Q: What does a dielectric-dependent hybrid with spin–orbit coupling give for the interface of lead hafnate with BaₓPb₁₋ₓSnO₃ (x = 0.5) on a (001) Ba₀.₅Pb₀.₅SnO₃ substrate (remark: this method failed a lab check: barrier for electrons)?
A: The conduction band step from PbHfO₃ to Ba₀.₅Pb₀.₅SnO₃ is -1.393 eV.

Q: What does a dielectric-dependent hybrid with spin–orbit coupling give for the interface of β-Al₁.₂₅In₀.₂₅Ga₀.₅O₃ with β-(AlₓGa₁₋ₓ)₂O₃ (x = 0.125) on a (2̄01) β-Ga₂O₃ substrate?
A: The conduction band step from β-Al₁.₂₅In₀.₂₅Ga₀.₅O₃ to β-Al₀.₂₅Ga₁.₇₅O₃ is -0.617 eV, the theoretical E_g(β-Al₁.₂₅In₀.₂₅Ga₀.₅O₃) is 5.958 eV and the theoretical E_g(β-Al₀.₂₅Ga₁.₇₅O₃) is 5.247 eV.

Task: estimate the HSE06 with spin–orbit coupling result for the interface of zinc selenide with germanium on a (110) Ge substrate (remark: this method failed a lab check: barrier for electrons).
Answer: conduction band step from ZnSe to Ge -0.048 eV
Experiment gives the interface of Ge with ZnSe a conduction band offset of 0.51 eV (in size, average value, amorphous and crystalline Ge, photoemission).

Q: What does HSE06 with spin–orbit coupling give for the interface of GaAs₁₋ₓSbₓ (x = 0.8125) with AlₓGa₁₋ₓSb (x = 0.125) on a (110) InAs substrate?
A: The conduction band step from GaAs₀.₁₈₇₅Sb₀.₈₁₂₅ to Al₀.₁₂₅Ga₀.₈₇₅Sb is 0.395 eV, the valence band step from Al₀.₁₂₅Ga₀.₈₇₅Sb to GaAs₀.₁₈₇₅Sb₀.₈₁₂₅ is -0.031 eV, the theoretical E_g(GaAs₀.₁₈₇₅Sb₀.₈₁₂₅) is 0.377 eV and the theoretical E_g(Al₀.₁₂₅Ga₀.₈₇₅Sb) is 0.741 eV.

Task: estimate the a dielectric-dependent hybrid with spin–orbit coupling result for β-Al0.75Ga1.25O3/β-Al0.75In0.25GaO3 on β-Al0.75In0.25GaO3(001).
Answer: conduction band step from β-Al₀.₇₅Ga₁.₂₅O₃ to β-Al₀.₇₅In₀.₂₅GaO₃ -0.206 eV, theoretical E_g(β-Al₀.₇₅Ga₁.₂₅O₃) 5.711 eV and theoretical E_g(β-Al₀.₇₅In₀.₂₅GaO₃) 5.496 eV

Q: What does HSE06 with spin–orbit coupling give for the interface of GaAs₁₋ₓSbₓ (x = 0.875) with In₀.₈₇₅Ga₀.₁₂₅As₀.₅₆₂₅Sb₀.₄₃₇₅ on a (001) GaSb substrate?
A: The conduction band step from GaAs₀.₁₂₅Sb₀.₈₇₅ to In₀.₈₇₅Ga₀.₁₂₅As₀.₅₆₂₅Sb₀.₄₃₇₅ is -0.482 eV, the valence band step from In₀.₈₇₅Ga₀.₁₂₅As₀.₅₆₂₅Sb₀.₄₃₇₅ to GaAs₀.₁₂₅Sb₀.₈₇₅ is 0.142 eV, the theoretical E_g(GaAs₀.₁₂₅Sb₀.₈₇₅) is 0.438 eV and the theoretical E_g(In₀.₈₇₅Ga₀.₁₂₅As₀.₅₆₂₅Sb₀.₄₃₇₅) is 0.098 eV.

Q: What does HSE06 with spin–orbit coupling give for Al0.3125Ga0.6875As/In0.375Ga0.625As0.5625P0.4375 on GaAs(110)?
A: The conduction band step from Al₀.₃₁₂₅Ga₀.₆₈₇₅As to In₀.₃₇₅Ga₀.₆₂₅As₀.₅₆₂₅P₀.₄₃₇₅ is -0.301 eV, the valence band step from In₀.₃₇₅Ga₀.₆₂₅As₀.₅₆₂₅P₀.₄₃₇₅ to Al₀.₃₁₂₅Ga₀.₆₈₇₅As is -0.090 eV, the theoretical E_g(Al₀.₃₁₂₅Ga₀.₆₈₇₅As) is 1.719 eV and the theoretical E_g(In₀.₃₇₅Ga₀.₆₂₅As₀.₅₆₂₅P₀.₄₃₇₅) is 1.328 eV.

Q: What does HSE06 with spin–orbit coupling give for the interface of Si₁₋ₓGeₓ (x = 0.84375) with germanium on a (001) Si₀.₂₅Ge₀.₇₅ substrate?
A: The conduction band step from Si₀.₁₅₆₂₅Ge₀.₈₄₃₇₅ to Ge is -0.033 eV, the valence band step from Ge to Si₀.₁₅₆₂₅Ge₀.₈₄₃₇₅ is -0.162 eV, the theoretical E_g(Si₀.₁₅₆₂₅Ge₀.₈₄₃₇₅) is 0.899 eV and the theoretical E_g(Ge) is 0.704 eV.

Task: estimate the HSE06 with spin–orbit coupling result for the interface of InₓAl₁₋ₓP (x = 0.25) with GaAs₀.₅₆₂₅P₀.₃₁₂₅Sb₀.₁₂₅ on a (001) GaAs substrate.
Answer: conduction band step from In₀.₂₅Al₀.₇₅P to GaAs₀.₅₆₂₅P₀.₃₁₂₅Sb₀.₁₂₅ 0.223 eV, valence band step from GaAs₀.₅₆₂₅P₀.₃₁₂₅Sb₀.₁₂₅ to In₀.₂₅Al₀.₇₅P -0.918 eV, theoretical E_g(In₀.₂₅Al₀.₇₅P) 2.049 eV and theoretical E_g(GaAs₀.₅₆₂₅P₀.₃₁₂₅Sb₀.₁₂₅) 1.354 eV

Task: estimate the HSE06 with spin–orbit coupling result for MgSe0.875Te0.125/MgSe on MgSe0.9375Te0.0625(001).
Answer: conduction band step from MgSe₀.₈₇₅Te₀.₁₂₅ to MgSe 0.005 eV, valence band step from MgSe to MgSe₀.₈₇₅Te₀.₁₂₅ 0.413 eV, theoretical E_g(MgSe₀.₈₇₅Te₀.₁₂₅) 3.075 eV and theoretical E_g(MgSe) 3.493 eV

Task: estimate the HSE06 with spin–orbit coupling result for Si0.3125Ge0.65625Sn0.03125/Si on Si(001).
Answer: conduction band step from Si₀.₃₁₂₅Ge₀.₆₅₆₂₅Sn₀.₀₃₁₂₅ to Si -0.229 eV, valence band step from Si to Si₀.₃₁₂₅Ge₀.₆₅₆₂₅Sn₀.₀₃₁₂₅ 0.809 eV, theoretical E_g(Si₀.₃₁₂₅Ge₀.₆₅₆₂₅Sn₀.₀₃₁₂₅) 0.542 eV and theoretical E_g(Si) 1.123 eV

Task: estimate the HSE06 with spin–orbit coupling result for the interface of ZnSe₁₋ₓTeₓ (x = 0.0625) with germanium on a (110) Ge substrate (remark: this method failed a lab check: barrier for electrons).
Answer: conduction band step from ZnSe₀.₉₃₇₅Te₀.₀₆₂₅ to Ge -0.075 eV

Task: estimate the HSE06 with spin–orbit coupling result for the interface of Al₀.₄₃₇₅Ga₀.₅₆₂₅As₀.₆₂₅P₀.₃₇₅ with InₓGa₁₋ₓAs (x = 0.125) on a (110) GaAs substrate.
Answer: conduction band step from Al₀.₄₃₇₅Ga₀.₅₆₂₅As₀.₆₂₅P₀.₃₇₅ to In₀.₁₂₅Ga₀.₈₇₅As -0.413 eV, valence band step from In₀.₁₂₅Ga₀.₈₇₅As to Al₀.₄₃₇₅Ga₀.₅₆₂₅As₀.₆₂₅P₀.₃₇₅ -0.447 eV, theoretical E_g(Al₀.₄₃₇₅Ga₀.₅₆₂₅As₀.₆₂₅P₀.₃₇₅) 1.967 eV and theoretical E_g(In₀.₁₂₅Ga₀.₈₇₅As) 1.108 eV

Task: estimate the HSE06 with spin–orbit coupling result for the interface of Si₁₋ₓGeₓ (x = 0.25) with Si₁₋ₓGeₓ (x = 0.5) on a (110) Si₀.₅Ge₀.₅ substrate.
Answer: conduction band step from Si₀.₇₅Ge₀.₂₅ to Si₀.₅Ge₀.₅ 0.156 eV, valence band step from Si₀.₅Ge₀.₅ to Si₀.₇₅Ge₀.₂₅ -0.155 eV, theoretical E_g(Si₀.₇₅Ge₀.₂₅) 0.990 eV and theoretical E_g(Si₀.₅Ge₀.₅) 0.991 eV

Q: What does HSE06 with spin–orbit coupling give for the interface of AlAs₁₋ₓPₓ (x = 0.3125) with aluminum arsenide on a (001) GaAs substrate?
A: The conduction band step from AlAs₀.₆₈₇₅P₀.₃₁₂₅ to AlAs is 0.147 eV, the valence band step from AlAs to AlAs₀.₆₈₇₅P₀.₃₁₂₅ is -0.105 eV, the theoretical E_g(AlAs₀.₆₈₇₅P₀.₃₁₂₅) is 1.930 eV and the theoretical E_g(AlAs) is 1.971 eV.

Q: What does HSE06 with spin–orbit coupling give for the interface of GaAs₁₋ₓSbₓ (x = 0.1875) with aluminum arsenide on a (110) GaAs substrate?
A: The conduction band step from GaAs₀.₈₁₂₅Sb₀.₁₈₇₅ to AlAs is 0.033 eV, the valence band step from AlAs to GaAs₀.₈₁₂₅Sb₀.₁₈₇₅ is 0.894 eV, the theoretical E_g(GaAs₀.₈₁₂₅Sb₀.₁₈₇₅) is 1.042 eV and the theoretical E_g(AlAs) is 1.969 eV.

Q: What does HSE06 with spin–orbit coupling give for the interface of indium phosphide with In₀.₅Al₀.₂₅Ga₀.₂₅As on a (001) InP substrate?
A: The conduction band step from InP to In₀.₅Al₀.₂₅Ga₀.₂₅As is -0.062 eV, the valence band step from In₀.₅Al₀.₂₅Ga₀.₂₅As to InP is -0.309 eV, the theoretical E_g(InP) is 1.384 eV and the theoretical E_g(In₀.₅Al₀.₂₅Ga₀.₂₅As) is 1.013 eV.

Q: What does HSE06 with spin–orbit coupling give for the interface of Cd₀.₈₇₅Mg₀.₁₂₅S₀.₆₂₅Se₀.₃₇₅ with MgS₁₋ₓSeₓ (x = 0.5) on a (001) InP substrate?
A: The conduction band step from Cd₀.₈₇₅Mg₀.₁₂₅S₀.₆₂₅Se₀.₃₇₅ to MgS₀.₅Se₀.₅ is 1.279 eV, the valence band step from MgS₀.₅Se₀.₅ to Cd₀.₈₇₅Mg₀.₁₂₅S₀.₆₂₅Se₀.₃₇₅ is 0.550 eV, the theoretical E_g(Cd₀.₈₇₅Mg₀.₁₂₅S₀.₆₂₅Se₀.₃₇₅) is 1.960 eV and the theoretical E_g(MgS₀.₅Se₀.₅) is 3.788 eV.

Task: estimate the HSE06 with spin–orbit coupling result for AlSb/In0.125Al0.875As0.375Sb0.625 on GaSb(001).
Answer: conduction band step from AlSb to In₀.₁₂₅Al₀.₈₇₅As₀.₃₇₅Sb₀.₆₂₅ -0.165 eV, valence band step from In₀.₁₂₅Al₀.₈₇₅As₀.₃₇₅Sb₀.₆₂₅ to AlSb 0.104 eV, theoretical E_g(AlSb) 1.456 eV and theoretical E_g(In₀.₁₂₅Al₀.₈₇₅As₀.₃₇₅Sb₀.₆₂₅) 1.395 eV

Q: What does HSE06 with spin–orbit coupling give for the interface of ZnS₁₋ₓSeₓ (x = 0.875) with gallium arsenide on a (110) GaAs substrate (remark: this method failed a lab check: barrier for electrons)?
A: The conduction band step from ZnS₀.₁₂₅Se₀.₈₇₅ to GaAs is -0.044 eV.

Q: What does HSE06 with spin–orbit coupling give for the interface of Zn₀.₆₈₇₅Cd₀.₃₁₂₅S₀.₈₁₂₅Te₀.₁₈₇₅ with HgₓZn₁₋ₓS (x = 0.4375) on a (001) ZnSe substrate?
A: The conduction band step from Zn₀.₆₈₇₅Cd₀.₃₁₂₅S₀.₈₁₂₅Te₀.₁₈₇₅ to Hg₀.₄₃₇₅Zn₀.₅₆₂₅S is -0.689 eV, the valence band step from Hg₀.₄₃₇₅Zn₀.₅₆₂₅S to Zn₀.₆₈₇₅Cd₀.₃₁₂₅S₀.₈₁₂₅Te₀.₁₈₇₅ is 0.312 eV, the theoretical E_g(Zn₀.₆₈₇₅Cd₀.₃₁₂₅S₀.₈₁₂₅Te₀.₁₈₇₅) is 2.096 eV and the theoretical E_g(Hg₀.₄₃₇₅Zn₀.₅₆₂₅S) is 1.719 eV.

Task: estimate the HSE06 with spin–orbit coupling result for the interface of cadmium sulfide with ZnₓMg₁₋ₓS (x = 0.4375) on a (001) GaAs substrate.
Answer: conduction band step from CdS to Zn₀.₄₃₇₅Mg₀.₅₆₂₅S 1.265 eV, valence band step from Zn₀.₄₃₇₅Mg₀.₅₆₂₅S to CdS 0.471 eV, theoretical E_g(CdS) 2.043 eV and theoretical E_g(Zn₀.₄₃₇₅Mg₀.₅₆₂₅S) 3.779 eV

Task: estimate the HSE06 with spin–orbit coupling result for the interface of Al₀.₀₆₂₅Ga₀.₉₃₇₅As₀.₅₆₂₅Sb₀.₄₃₇₅ with Al₀.₃₁₂₅Ga₀.₆₈₇₅As₀.₂₅Sb₀.₇₅ on a (001) InP substrate.
Answer: conduction band step from Al₀.₀₆₂₅Ga₀.₉₃₇₅As₀.₅₆₂₅Sb₀.₄₃₇₅ to Al₀.₃₁₂₅Ga₀.₆₈₇₅As₀.₂₅Sb₀.₇₅ 0.469 eV, valence band step from Al₀.₃₁₂₅Ga₀.₆₈₇₅As₀.₂₅Sb₀.₇₅ to Al₀.₀₆₂₅Ga₀.₉₃₇₅As₀.₅₆₂₅Sb₀.₄₃₇₅ -0.162 eV, theoretical E_g(Al₀.₀₆₂₅Ga₀.₉₃₇₅As₀.₅₆₂₅Sb₀.₄₃₇₅) 0.764 eV and theoretical E_g(Al₀.₃₁₂₅Ga₀.₆₈₇₅As₀.₂₅Sb₀.₇₅) 1.070 eV

Task: estimate the a dielectric-dependent hybrid with spin–orbit coupling result for the interface of LaₓY₁₋ₓScO₃ (x = 0.5) with LaAlₓSc₁₋ₓO₃ (x = 0.5) on a (001) La₀.₅Y₀.₅ScO₃ substrate (remark: this method failed a lab check: barrier for electrons).
Answer: conduction band step from La₀.₅Y₀.₅ScO₃ to LaAl₀.₅Sc₀.₅O₃ -0.049 eV